Formula  Space group  System  Theory  Result
trigonal Pd2Ni7  P-31m, No. 162  -  optB88-vdW  density of states within about 0.2 eV of the Fermi energy 1.673 states/eV per atom; spin polarization around the Fermi energy -79.00 %; largest atomic spin magnetic moment 0.677 μB
CrB-type yttrium monosilicide  -  +1.5% shear deformation between [001] and [010]  GGA-PBEsol  density of states within about 0.2 eV of the Fermi energy 0.531 states/eV per atom; average vF 4.277 10⁵ m/s; strain-induced change in total energy 0.781 meV atom⁻¹; σ_shear 0.770 GPa
orthorhombic ordered TaGa0.75Al0.25  Pmm2, No. 25  uniaxial strain ∥ [001]: +1.5%, transverse dimensions constant  DFT-LDA  density of states within about 0.2 eV of the Fermi energy 0.245 states/eV per atom
Y2Fe2CGe2  C2/m  -  BEEF-vdW  density of states within about 0.2 eV of the Fermi energy 0.562 states/eV per atom